Computed values

crystal & system & method & occupied surface-state energy referenced to the valence band top [eV] & isotropic part of the surface stress tensor (positive for tension) [N/m] \\
\hline
maricite-type AgMgVO$_4$ & (1 0 1) face, outermost layer O (out of Ag$_2$VO), subsurface 2 O, Ag$_2$V (out of Ag$_2$VO) and V & DFT (r2SCAN) & 0.21 & 0.9 \\